Q: What does r2SCAN give for the (310) surface of Sc3CdN (Pm-3m)?
A: The surface formation energy is 1.79 J m-2.

Q: What does r2SCAN give for the (211) L12 Ir3Sc surface (Pm-3m, cubic)?
A: The surface formation energy is 2.48 J m-2.

Task: estimate the r2SCAN+rVV10 result for the (110) surface of ZnIn2SnSb4 (I-42m).
Answer: surface formation energy 0.60 J m-2

Q: What does r2SCAN+rVV10 give for the (310) Ca3PbSe4 surface (Pm-3m, cubic)?
A: The surface formation energy is 0.66 J m-2.

Q: What does r2SCAN give for the (0001) CaGa10O16 surface (R3m, rhombohedral)?
A: The surface formation energy is 0.90 J m-2.

Q: What does r2SCAN give for the (170) B3TaV surface (Cmcm, orthorhombic)?
A: The surface formation energy is 2.59 J m-2.

Task: estimate the r2SCAN result for the (110) BCaO4Y surface (Pnma, orthorhombic).
Answer: surface formation energy 0.91 J m-2

Task: estimate the r2SCAN result for the (111) orthorhombic yttrium(III) fluoride surface (Pnma, orthorhombic).
Answer: surface formation energy 0.79 J m-2

Task: estimate the r2SCAN result for the (110) surface of CsCuO (I4/mmm).
Answer: surface formation energy 0.21 J m-2

Task: estimate the r2SCAN result for the (100) half-Heusler MgPdSb surface.
Answer: surface formation energy 1.03 J m-2

Q: What does r2SCAN give for the (11-23) AlCr3Mn2Se8 surface (R-3m, rhombohedral)?
A: The surface formation energy is 0.75 J m-2.

Task: estimate the LDA result for the (010) Cr3Mo surface (Cmcm, orthorhombic) (without spin polarization).
Answer: surface formation energy 3.35 J m-2